First-principles data

We ran PBE+D3(BJ) on AlCuCl₂Br₂ (Cm) (cell parameters taken from CuGaCl₂Br₂) (remark: doubtful) and found that its nearest-neighbor distance averaged over all atoms is 2.393 angstrom.
We ran HSEsol on CO₂ (P6₂22) and found that its calculated direct band gap is 8.555 eV.
We ran DFT (PBE) on AlCuIr (P3m1) (cell parameters taken from CoCuAl) and found that its electronic density of states at the Fermi level N(EF) is 0.448 states/eV per atom and its mean Fermi velocity ⟨vF⟩ is 5.819 10⁵ m/s.
When Ge₂BiSb₃Te₈ (Cm) is calculated with HSE06@PBE (remark: doubtful: the step to a band edge, which was taken from another method's bands, may not hold here), the calculated band gap Eg is 0.35 eV.
We ran DFT (PBEsol) on CuPt-ordered GaInP₂ ((0001) in-plane biaxial strain of +1.5%, no out-of-plane cell relaxation) and found that its hole conductivity effective mass (directional harmonic mean) is 0.115 m_e.
We ran DFT (PBEsol) on ReTiNb₂ (P2/m) ((001) plane strained biaxially by +1.2%) and found that its longest Ti bond length in the first coordination shell is 3.196 angstrom and its strain perpendicular to the (001) plane is -1.113 %.
When alpha-Si₃N₄ ((0001) plane strained biaxially by -2.4%) is calculated with DFT (PBEsol), the low-frequency dielectric constant is 8.3. As measured, unstrained Si3N4 (α, P31c) has a static permittivity of 7.68 (CVD, at 35 GHz, density 3.15 g/cm3).
When MgHgSeTe (Pmm2) is calculated with hybrid DFT (HSE06), the calculated direct band gap is 1.100 eV.